Simulation summary

When an In atom (neighbours O at 2.10, 2.12, 2.17, 2.21 and 2.41 Å; nearest metal In at 3.18 Å; 2.02 Å from the defect) at an O vacancy (charge +1; the missing O was bonded to 2 In and 1 Zn; nearest metals Zn at 1.9 Å, In at 2.0 Å, In at 2.0 Å, Ga at 3.3 Å and Zn at 3.6 Å) in InGaZnO4 quenched into the amorphous state at 3 K ps⁻¹ is calculated with LAK on r2SCAN geometries (remark: not checked against measurements; a learned potential made the glass; the isotropic part lacks core polarization; this form is never the stable one in HSE06), the ¹¹⁵In Fermi contact hyperfine coupling is 1179 MHz, the principal ¹¹⁵In hyperfine coupling constant of least magnitude is 1141 MHz, the principal hyperfine parameter Aii of ¹¹⁵In (second largest in magnitude) is 1142 MHz and the ¹¹⁵In hyperfine coupling tensor principal component (largest in magnitude) is 1253 MHz. When a Ga atom (bonded to 4 O; 3.24 Å from the defect) at interstitial H (charge -1; as H on metal; nearest metals Ga at 1.7 Å, Ga at 1.8 Å, Ga at 3.2 Å, Ga at 3.3 Å and Ga at 3.6 Å) in amorphous Ga-Zn oxide (Ga:Zn = 2:1) is calculated with LAK on r2SCAN geometries (remark: such values missed their lab check; a learned potential made the glass; usually not the lowest form at this charge; includes a lasting rearrangement of the glass), the quadrupole interaction constant C_Q of the ⁷¹Ga nucleus is 15.0 MHz. We ran optB88-vdW//rev-vdW-DF2 on the reaction Al(Me-amd)Cl2* → AlCl2* + Me-amd* on Al-terminated RuAl(100) (Me-amd: N,N'-dimethylacetamidinate) (remark: the same calculation in rev-vdW-DF2 missed its lab check) and found that its transition-state energy relative to the adsorbed reactant is 1.45 eV and its ETS − E(gas-phase reactant) is -1.00 eV. We ran B2GP-PLYP-D3(BJ)//ωB97X-D3(BJ) on the vapor-phase elimination of atomic Cl from GeOCl2 to give GeOCl (remark: not checked against measurements) and found that its ΔE_diss(0 K) is 3.52 eV. When the reaction O-H* + MoO2Cl2 → O-MoO2Cl* + HCl at a full inhibitor layer of (3-aminopropyl)triethoxysilane (bound by APTES + H* → SiC7H18NO2* + C2H6O; 1.4 per nm²) on amorphous SiO2 with 4.1 OH/nm² (1.45 nm² periodic slab model) is calculated with r2SCAN+rVV10 (remark: not checked against measurements; an unconfirmed saddle; one patch of a glass that a learned potential made; the slab has a lower form), the transition-state energy relative to the separated reactants is 0.03 eV and the activation energy Ea referenced to the adsorbed state is 1.03 eV. We ran r2SCAN+rVV10 on Ca+Nb co-substituted ZrO2 with the tetragonal P42/nmc structure (cation-site fractions: 3.12% Ca, 6.25% Nb) (zero stress, one Zr29Nb2CaO64 special quasirandom structure (SQS)) (remark: not checked against measurements) and found that its pseudocubic short-axis length is 5.080 Å, its intermediate-length cell edge in the pseudocubic setting is 5.093 Å and its longest pseudocubic lattice constant is 5.192 Å. We ran B2GP-PLYP-D3(BJ)//ωB97X-D3(BJ) on the gas-phase EI fragmentation pathway RuO2H2 + e⁻ → RuO2H + H⁺ + 2e⁻ (remark: not checked against measurements) and found that its 0 K thermochemical threshold energy is 16.59 eV. When the aqueous reaction of water with the Al2O3 model cluster Al(OH)2(H2O)-OAl(OH)2(H2O) that breaks the Al–O bond (hydrolysis in pure water, 3 additional explicit water molecules) is calculated with DLPNO-CCSD(T)/CBS//B3LYP-D4 plus ωB97M-V/SMD solvation (remark: this method missed its lab check; the metal has fewer neighbors than in many solids, so may react far more easily than its film; the metal may hold too few waters; ωB97M-V's barriers on metals are below measured ones; forms with a further bridge, which can be much lower, were left out), the ΔG‡(25 °C, largest rise from reactants or any earlier minimum) is 38.4 kJ mol⁻¹ and the log10 of the Eyring rate constant per bond (s⁻¹) in pure water at 25 °C is 6.1. We ran r2SCAN-D4//ωB97X-D3(BJ) on the gas-phase dissociative ionization e⁻ + HfCl4(C2H4) → HfCl3(C2H4)⁺ + Cl + 2 e⁻ (remark: not checked against measurements) and found that its 0 K thermochemical threshold energy is 11.24 eV. We ran r²SCAN on cleavage along the (10-10) plane of hexagonal SiC (P63mc, #186) (4H crystal, fracture plane between layers originally 0.89 Å apart, Si and C surface atoms on each half) (remark: on a k-mesh that may miss the band edges) and found that its computed bandgap after rigid cleavage with the two halves far apart is 0.58 eV. We ran HISS on interstitial O2 in amorphous In-Ga-O (In:Ga = 1:1) (at a site beside a void where it rests at charge 0 as a triplet O2 molecule, with O bonded to In at 2.43 Å, and O bonded to In at 2.42 Å) (remark: a learned potential made the glass; not checked against measurements, and a related check on crystals missed; one site in one model) and found that its defect correlation energy U_eff is 0.90 eV. When a P dopant on an O site in α-Al2O3 (R-3c, #167) (total spin moment of 1 μB in the +4 charge state and 0 μB in the +3 charge state) is calculated with r²SCAN (remark: it has rearranged away from the named sites; an unsure charge correction; such values missed their lab check), the relaxation energy in charge state +4, from the equilibrium geometry of charge state +3 is 1.63 eV, the S (q = +4, from the q = +3 geometry) is 31, the energy of the effective phonon mode at charge +4, 1D configuration coordinate for the +4/+3 transition is 45 meV, the relaxation energy in charge state +3, from the equilibrium geometry of charge state +4 is 1.73 eV, the S (q = +3, from the q = +4 geometry) is 29 and the energy of the effective phonon mode at charge +3, 1D configuration coordinate for the +4/+3 transition is 52 meV.